DFT results

According to r2SCAN, a vacancy–In defect pair (Vac_Ga–In_Ga) in gallium nitride (charge -3, atom: Ga with 4 N at 1.84 to 1.99 Å, 3.1 Å from the defect) has a Ga Bader charge q (ground state) of 1.60 e and a Δq_Bader(Ga) relative to the pristine bulk of -0.01 e. According to r2SCAN, Hg at the Ga position (Hg_Ga) in gallium arsenide (charge -1, atom: Ga with 4 As at 2.41 to 2.46 Å, 4.0 Å from the defect) has a Ga Bader charge q (ground state) of 0.67 e and a Δq_Bader(Ga) relative to the pristine bulk of 0.00 e. At the r²SCAN on r²SCAN+rVV10 geometries level, a surface Ga atom (bonded to 2 As, and to O of the adsorbate; 0.8 Å below the adsorbate-free surface's top heavy atom) beside adsorbed atomic O on clean In₀.₅Ga₀.₅As(110) (areal coverage of 0.69 per square nanometer) (remark: the alloy is an ordered stand-in; a bond of the surface opens) shows a ground-state q_Bader(Ga) of 0.99 e and a Bader charge on Ga in the core-hole state, including the charge of the hole of 1.00 e. At the r2SCAN level, Te on P's site next to a vacancy of Ga in zinc-blende GaP (F-43m) (charge -2, atom: Ga with 3 P at 2.35 to 2.36 Å and 1 Te at 2.61 Å, 2.6 Å from the defect) shows a Ga Bader charge q (ground state) of 0.73 e and a Δq_Bader(Ga) relative to the pristine bulk of -0.07 e.